When SSeTl(201̄) (space group C2) is calculated with r²SCAN+rVV10, the valence band maximum below the vacuum level is 5.14 eV.